{"formula": "chalcopyrite silver aluminium diselenide", "case": "Se_Al", "xc": "r2SCAN with HSE06 band edges", "number of unpaired spins in charge state +1": 0.00, "number of unpaired spins in charge state 0": 1, "number of unpaired spins in charge state -1": 0.00, "number of unpaired spins in charge state -2": 1, "number of unpaired spins in charge state -3": 0.00}
{"formula": "La7Pd3", "sg": "P63mc", "case": "(10-11) surface, ending in La (out of 3 La) over LaPd2", "xc": "r2SCAN meta-GGA", "vacuum work function [eV]": 2.62}
{"formula": "hexacelsian (barium aluminum silicate)", "sg": "P-3", "case": "(0001) surface, terminated by a half-occupied layer of Ba, with 3 O beneath", "xc": "r2SCAN meta-GGA", "surface energy σ [J m-2]": 0.66}
{"formula": "YCrTeO6", "sg": "P-31c", "xc": "r2SCAN+U", "total magnetic moment per atom [μB/atom]": 0.00}
{"formula": "distrontium stannate", "sg": "Cmce", "case": "Sn_Sr, growth conditions most conducive to defect formation", "xc": "r2SCAN with HSE06 band edges", "remark": "further charges may be stable", "defect formation energy with EF halfway between the VBM and CBM [eV]": 1.32}
{"formula": "anti-CdI2-type dititanium monoxide(10-10) slab", "sg": "P-3m1", "case": "terminated by a half-occupied layer of O, with Ti beneath", "xc": "r2SCAN meta-GGA", "vacuum work function [eV]": 4.10}
{"formula": "wurtzite gallium mononitride", "case": "interstitial Pt diffusion, neutral", "xc": "r2SCAN meta-GGA", "remark": "this method missed its lab check", "ΔEm for migration in the (0 0 1) plane [eV]": 1.17}
{"formula": "YCuW2O8", "sg": "P-1", "case": "N_O, 2i position, fractional coordinates 0.46, 0.3, 0.52", "xc": "r2SCAN with HSE06 band edges", "remark": "further charges may be stable", "number of unpaired spins in charge state 0": 1, "number of unpaired spins in charge state -1": 0.00}